Simulation summary

compound	space group	system	functional	remark	result	lab value
CuSmBaS3	Cmcm	-	GW (G0W0 from r2SCAN)	4f levels left out	computed band gap 2.4 eV	-
IrNiLa	Imma	193Ir Mössbauer resonance	r2SCAN	-	quadrupole splitting (Ir) -4.62 mm/s; field gradient Vzz (Ir) -29.5 ×10²¹ V/m²; field gradient's asymmetry (Ir) 0.29	-
IrBa2S	P2_1/m	-	r2SCAN+rVV10	-	field gradient Vzz (Ir) 4.06 ×10²¹ V/m²; field gradient's asymmetry (Ir) 0.90; quadrupole coupling size (Ir) 80.1 MHz; highest NQR line (Ir) 45.2 MHz	-
Sn2Pt9Rh	P4/mmm	-	r2SCAN + SOC	-	orbital moments (spins along c, Rh) 0.055 μB; orbital moments (spins along a, Rh) 0.085 μB	-
In0.4375Al0.5Ga0.0625As/GaAs0.625Sb0.375 interface grown on GaAs(110)	-	-	HSE06 + SOC	-	electron barrier from the first layer into the second 0.029 eV	-
GaS	P-6m2	positive charge carriers (holes)	r2SCAN + SOC	-	Seebeck coefficient at 300 K (doping 1e+21 per cm³) 30 μV/K	-
Ba2IrGa3	P63/mmc	-	r2SCAN	-	field gradient Vzz (Ir) -15.2 ×10²¹ V/m²; field gradient's asymmetry (Ir) 0.00	-
IrAgF6	C2/m	193Ir Mössbauer resonance	r2SCAN	-	quadrupole splitting (Ir) 5.61 mm/s; field gradient Vzz (Ir) 35.6 ×10²¹ V/m²; field gradient's asymmetry (Ir) 0.35	-
Ir5Ru4Ni	P4/mmm	-	r2SCAN + SOC	-	magnetic anisotropy constant 0.33 MJ/m³; magnetic anisotropy energy 0.28 meV per magnetic atom	-
AgBa4SbI2	P2/m	-	r2SCAN+rVV10	-	states at Fermi level with spin-orbit coupling 0.54 per eV per atom	-
Mo3Sb7	Im-3m	-	vdW-DF3-opt2	-	formation energy 0.0 eV/atom	-
GaSb	-	-	revTPSS	-	lattice constant a 6.129 Å	a = 6.096 Å (zincblende, 298 K)
Ta3LiO8	C2/c	-	r2SCAN	-	vibrational entropy (298 K) 226 J/(mol K); vibrational entropy (1000 K) 547 J/(mol K)	-
SnAuCu2Se4	I-42m	-	r2SCAN	-	field gradient Vzz (Au) 1.82 ×10²¹ V/m²; field gradient's asymmetry (Au) 0.00	-
NbLaNaKO5	P4/nmm	F_O defect, Wyckoff site 8j, x = 0.02, y = 0.02, z = 0.68, optimal growth conditions for forming the defect	r2SCAN with HSE06 band edges	further charges may be stable	formation energy with Fermi level in mid gap -0.67 eV	-
film of Mo(100) [Im-3m] on SiO2(001) [P4_12_12]	-	-	r2SCAN+rVV10	this method failed a lab check: work of separation	work of separation 1.23 J/m²	-